[r²SCAN+rVV10] amorphous SiOCN with 11% H (modelled as Si40O40N18C10H14), reaction Si-N + H2S → Si-SH + H-N of one molecule with one Si-N bond, at one 1.74 Å bond picked for a low transition state, with the attacked Si bonded to 1 O, 1 N and 2 C, and the leaving N to 1 H and 2 Si at angles of 113° and 121° to the bond (remark: the glass is a bond-switching model; rough, as the saddle's unstable mode wasn't resolved; the attacked bond doesn't fully break): ZPE correction to the TS energy (relative to the gas-phase molecule and the empty glass) = 0.07 eV